Simulation summary

r²SCAN+rVV10 run on α-In2Se3-type monolayer of Al2SSe2 (Se-Al-S-Al-Se from the bottom), fixed-cell uniform switching, beginning with the fourfold-coordinated metal underneath and the sixfold-coordinated one on top, s the path length in the coordinates of every atom (remark: not checked against measurements) finished: energy along the path relative to s = 0, at s = 0.29 Å = 10.7 meV per 5-atom cell, energy along the path relative to s = 0, at s = 0.57 Å = 37.8 meV per 5-atom cell, energy along the path relative to s = 0, at s = 0.86 Å = 78.8 meV per 5-atom cell, energy along the path relative to s = 0, at s = 1.15 Å = 128.5 meV per 5-atom cell, energy along the path relative to s = 0, at s = 1.44 Å = 176.7 meV per 5-atom cell, energy along the path relative to s = 0, at s = 1.69 Å = 206.3 meV per 5-atom cell